Calculated properties

formula & symmetry & case & method & result \\
\hline
Cs2BrClF2 & I4mm & neutral F vacancy (next to 1 Cl and 5 Cs), 30-atom cell, from the pure elements & r2SCAN & formation energy E$_{f}$ 2.6 eV \\
In3Ga5Se6S2 & Pm & - & HSE06+D3(BJ) & calculated largest energy gap near the Fermi level 1.584 eV; calculated E$_{LUMO}$ − E$_{HOMO}$ 1.584 eV \\
Sc$_{4}$SnGeN & Cmcm & - & r2SCAN+D3(BJ) & density of states N(E) averaged over approximately E$_{F}$ ± 0.4 eV 0.647 states/eV per atom; E$_{mix}$ (ref. Sc$_{4}$Sn$_{2}$N and Sc$_{4}$Ge$_{2}$N, both I4/mmm) 17.91 meV per atom \\
GaPbIO$_{6}$(11-20) & P312 & thickness t = 7.8 Å & r2SCAN & electron affinity (EA) 5.1 eV \\